Computed values

With PBEsol, we obtain for As₂Fr₂Ge [Ibam] a compression modulus of 17 GPa. Calculations on a (001) slab of La₂HfZrPt₂ intermetallic [Ibam] (4.7-Å-thick slab) with HISS yield a vacuum work function of 2.71 eV. With MACE-MPA-0 (machine-learned potential), we obtain for the (112̄0) CHfNbSn surface [P3̄m1] (6.5-Å-thick slab) a specific surface energy of 1.88 J/m^2. With LDA, we obtain for the (001) surface of CrAl4 [I4/m] (10.3 Å film) (remark: doubtful) a magnetization M of 0.04 μB/atom. With PET-MAD-S 1.6 (machine-learned potential), we obtain for SrCa₂Cu₉ intermetallic [C2/m] (remark: without LO-TO splitting) an ω_max(Γ) of 226 cm-1. With r2SCAN, we obtain for CdMg₅SSe₅ [P31m] a C33 of 81.64 GPa, a C44 of 15.88 GPa, a mixing energy relative to Cd₆SSe₅ and Mg₆SSe₅ in the P31m structure of 3.321 meV atom⁻¹, a Poisson's ratio (Voigt–Reuss–Hill average) of 0.348, a longitudinal wave velocity of the polycrystalline aggregate of 4.630 km s⁻¹ and a vt (polycrystal) of 2.234 km s⁻¹. Calculations on a two-dimensional crystal of Nb₂S₅SeW [Cm] (2-layer-thick film) with r²SCAN+D3(BJ) yield an electronic density of states near the Fermi level (within about 0.2 eV) of 0.615 states/eV per atom. Calculations on Pd substituting for Au (site 2 of 5) in Au14ZnIn [P4/mmm] (1 in 28) with optB88-vdW (remark: doubtful: it includes the strain energy of another functional's geometry) yield a substitutional energy of -0.29 eV.